DFT results

SrGaSi (space group Pmmm)
functional: MACE-MPA-0 (machine-learned potential)
bulk modulus: 52 GPa

Ga$_3$Al$_2$N$_4$As (space group Cm)
functional: SevenNet-l3i5 (machine-learned potential)
remark: without LO-TO splitting
highest zone-center phonon: 593 cm-1

Sc3LiAl2 (space group P4/mmm)
functional: HSE
volume: 19.9 Å³/atom

LaAuSb2 (space group P4/nmm)
functional: GGA-PBEsol
remark: without LO-TO splitting
highest zone-center phonon: 158 cm-1

Ga$_2$AlAsSb$_2$ (space group I$\bar{4}$m2)
functional: GGA-PBEsol
volume: 21.3 Å³/atom

SrB$_2$PtO$_6$ (space group R$\bar{3}$), under an applied pressure of 8 GPa
functional: HLE16
mean electronic relative permittivity: 4.356
long-wavelength refractive index (mean over directions): 2.087
birefringence (extraordinary less ordinary index): -0.508

NiAg$_2$Zn$_3$ (space group P4/mmm)
functional: r²SCAN
density: 9.161 g/cm³
mean distance to the nearest neighbour: 2.619 Å
lattice constant a: 2.876 Å
lattice constant c: 10.31 Å
mean distance from the Ag site to its 13 nearest neighbours: 2.840 Å

NiSi2P3 (space group Imm2), +3% uniaxial strain along [100]
functional: r²SCAN
remark: without LO-TO splitting
highest zone-center phonon: 509 cm-1

LiYPdSi (space group F$\bar{4}$3m)
functional: GGA-PBEsol
volume: 16.2 Å³/atom

HfZrN2O (space group I4mm)
functional: MS0
formation energy: -2.35 eV/atom

zircon (ZrSiO$_4$), (110) biaxial strain, ε$_∥$ = +2%, ε$_⊥$ = 0
functional: GGA-PBEsol
energy relative to the unstrained cell: 12.96 meV/atom
mean in-plane stress, positive in tension: 9.624 GPa

Hf$_2$NbIn (space group Cmmm)
functional: HSEsol
calculated band gap: 0.00 eV

FeCo$_2$Ge (space group P4/mmm)
functional: MACE-MPA-0 (machine-learned potential)
remark: doubtful: the cell and its end members may not have kept one structure
energy of mixing from Fe3Ge and Co3Ge in the Pm-3m structure: -57.86 meV/atom

B5N2P2As (space group I-4m2), -3% uniaxial strain along [001], other dimensions held
functional: r²SCAN50
calculated smallest direct gap: 3.349 eV

Au$_4$Cu (space group I4/mmm)
functional: PET-OMat-S (machine-learned potential)
bulk modulus: 133 GPa

CaIn$_3$ (space group Pm$\bar{3}$m)
functional: DFT-LDA
volume: 23.9 Å³/atom

chalcopyrite LiInTe$_2$
functional: B1WC
calculated band gap: 2.25 eV
experiment: band gap 1.5 eV (tetragonal, direct)

CsKS (space group R$\bar{3}$m)
functional: GGA-PBEsol
lowest optical phonon at the zone centre (negative if imaginary): 47.66 cm⁻¹
mean electronic relative permittivity: 3.446
long-wavelength refractive index (mean over directions): 1.856
birefringence (extraordinary less ordinary index): -0.024

SrSnPbTe3 (space group Imm2)
functional: r²SCAN
lowest optical phonon at the zone centre (negative if imaginary): -51.10 cm⁻¹
mean electronic relative permittivity: 15.50
long-wavelength refractive index (mean over directions): 3.937

Ba$_2$SrGa$_3$ (space group P$\bar{1}$)
functional: r²SCAN
volume: 37.7 Å³/atom

CsRb$_2$TlCl$_6$ (space group R3)
functional: HSE
formation energy: -1.59 eV/atom

Pd2In3 (space group P-3m1), -1% uniaxial strain along [11-20]
functional: HISS
remark: doubtful: differences from other cells or methods may come from unequal k-meshes, smearings or other settings; without LO-TO splitting
highest zone-center phonon: 189 cm-1

B3N2P (space group I-4m2), -2.4% uniaxial strain along [110]
functional: GFN1-xTB (tight binding)
volume: 7.7 Å³/atom

Cd$_6$S$_2$Te$_3$Se (space group P1)
functional: r²SCAN
hole mass (harmonic mean over directions): 0.266 m_e